First-principles data

HSE06 hybrid DFT run on half-Heusler LaPdBi finished: highest vibration at Γ, without the longitudinal shift, in HSE06 = 129 cm⁻¹, strength of the strongest infrared line in HSE06 = 211 km/mol per formula unit, strength per volume of all the infrared lines in HSE06 = 2.57 km/mol per Å³, share of the strongest infrared line in the strength of all, in HSE06 = 100 %, frequency of the strongest infrared line in HSE06 = 129 cm⁻¹